We ran ωB97X-D3(BJ) on gaseous TaOF (name: fluorooxotantalum) and found that its Ta Hirshfeld charge is 0.59 e, its O Hirshfeld charge is -0.38 e and its F Hirshfeld charge is -0.21 e.
We ran ωB97X-D3(BJ) on gaseous TaCl5(py)⁻ (doublet, anion of: pentachloro(pyridine)tantalum) and found that its Ta Hirshfeld charge is 0.40 e, its Hirshfeld q$_{min}$(Cl) is -0.33 e, its max. Hirshfeld charge on one Cl atom is -0.26 e, its Hirshfeld charge on the pyridine ligand is 0.07 e, its net Hirshfeld spin population at the Ta site is 0.75 and its minimum Hirshfeld atomic spin population ρ$_{s}$(Cl) is 0.00.
When gaseous Ta(NtBu)(NEtMe)2⁺ (singlet, rearranged, cation of: (tert-butylimido)bis(ethylmethylamido)tantalum) is calculated with ωB97X-D3(BJ), the Ta Hirshfeld charge is 0.75 e.
When gaseous TaEtCl2⁻ (doublet, anion of: dichloro(ethyl)tantalum) is calculated with ωB97X-D3(BJ) (remark: a ground state's spin is unsure), the Ta Hirshfeld charge is -0.01 e, the q$_{Hirshfeld}$(Et) is -0.35 e, the Hirshfeld q$_{min}$(Cl) is -0.33 e, the max. Hirshfeld charge on one Cl atom is -0.32 e, the net Hirshfeld spin population at the Ta site is 0.90 and the ethyl ligand spin population from Hirshfeld analysis is 0.05.
We ran ωB97X-D3(BJ) on gaseous TaS (name: tantalum monosulfide) (remark: a ground state's spin is unsure) and found that its Ta Hirshfeld charge is 0.26 e, its S Hirshfeld charge is -0.26 e, its net Hirshfeld spin population at the Ta site is 1.05 and its net Hirshfeld spin population at the S site is -0.05.
We ran ωB97X-D3(BJ) on gaseous TaCl(OH)⁻ (triplet, anion of: chloro(hydroxo)tantalum) (remark: a ground state's spin is unsure) and found that its Ta Hirshfeld charge is -0.39 e, its Cl Hirshfeld charge is -0.37 e, its total Hirshfeld charge on the hydroxido ligand is -0.25 e, its net Hirshfeld spin population at the Ta site is 1.99, its net Hirshfeld spin population at the Cl site is 0.01 and its unpaired spin population on the hydroxyl ligand from Hirshfeld analysis is 0.00.
When gaseous TaCl4(OSiH3)⁺ (doublet, cation of: tetrachloro(siloxo)tantalum) is calculated with ωB97X-D3(BJ), the Ta Hirshfeld charge is 0.75 e, the Hirshfeld q$_{min}$(Cl) is -0.02 e, the max. Hirshfeld charge on one Cl atom is 0.09 e, the Hirshfeld charge on the siloxo ligand is 0.11 e, the net Hirshfeld spin population at the Ta site is 0.01 and the minimum Hirshfeld atomic spin population ρ$_{s}$(Cl) is 0.00.
When gaseous TaO2(OH)⁺ (doublet, cation of: hydroxodioxotantalum) is calculated with ωB97X-D3(BJ), the Ta Hirshfeld charge is 1.33 e, the lowest Hirshfeld charge q(O) of any O atom bonded only to the central Ta is -0.24 e, the highest Hirshfeld charge on a terminal O atom bonded to the central Ta is -0.09 e, the total Hirshfeld charge on the hydroxido ligand is 0.00 e, the net Hirshfeld spin population at the Ta site is -0.06 and the lowest Hirshfeld spin on a single terminal O at the Ta centre is 0.19.
We ran ωB97X-D3(BJ) on gaseous TaF3⁻ (doublet, anion of: tantalum trifluoride) and found that its Ta Hirshfeld charge is -0.05 e, its Hirshfeld q$_{min}$(F) is -0.33 e, its max. Hirshfeld charge on one F atom is -0.31 e, its net Hirshfeld spin population at the Ta site is 0.92, its minimum Hirshfeld atomic spin population ρ$_{s}$(F) is 0.01 and its highest Hirshfeld atomic spin density on any F atom is 0.06.
We ran ωB97X-D3(BJ) on gaseous TaH (name: tantalum monohydride) (remark: a ground state's spin is unsure) and found that its Ta Hirshfeld charge is 0.15 e, its H Hirshfeld charge is -0.15 e, its net Hirshfeld spin population at the Ta site is 1.99 and its net Hirshfeld spin population at the H site is 0.01.
We ran ωB97X-D3(BJ) on gaseous TaCl3(OMe)⁻ (singlet, anion of: trichloro(methoxo)tantalum) and found that its Ta Hirshfeld charge is 0.19 e, its net charge on each Cl atom from Hirshfeld population analysis is -0.31 e and its Hirshfeld charge of the OMe group is -0.24 e.
When gaseous TaCl2Br3⁺ (doublet, rearranged, cation of: tribromodichlorotantalum) is calculated with ωB97X-D3(BJ), the Ta Hirshfeld charge is 0.58 e, the Hirshfeld q$_{min}$(Cl) is 0.00 e, the max. Hirshfeld charge on one Cl atom is 0.02 e, the Hirshfeld q$_{min}$(Br) is 0.11 e, the max. Hirshfeld charge on one Br atom is 0.15 e and the net Hirshfeld spin population at the Ta site is 0.01.
When gaseous TaF5(CO) (name: carbonylpentafluorotantalum) is calculated with ωB97X-D3(BJ), the Ta Hirshfeld charge is 0.90 e, the Hirshfeld q$_{min}$(F) is -0.23 e, the max. Hirshfeld charge on one F atom is -0.18 e and the q$_{Hirshfeld}$(CO) is 0.20 e.
We ran ωB97X-D3(BJ) on gaseous TaBr4 (name: tantalum tetrabromide) and found that its Ta Hirshfeld charge is 0.42 e, its net charge on each Br atom from Hirshfeld population analysis is -0.11 e, its net Hirshfeld spin population at the Ta site is 0.77 and its spin population (Hirshfeld) of each bromine atom is 0.06.
We ran ωB97X-D3(BJ) on gaseous TaF2⁺ (triplet, cation of: tantalum difluoride) and found that its Ta Hirshfeld charge is 1.24 e, its net charge on each F atom from Hirshfeld population analysis is -0.12 e, its net Hirshfeld spin population at the Ta site is 1.95 and its spin population (Hirshfeld) of each fluorine atom is 0.02.
We ran ωB97X-D3(BJ) on gaseous Ta(NtBu)(OH) (name: (tert-butylimido)(hydroxo)tantalum) and found that its Ta Hirshfeld charge is 0.39 e, its net charge on the tert-butylimido ligand from Hirshfeld population analysis is -0.24 e and its total Hirshfeld charge on the hydroxido ligand is -0.14 e.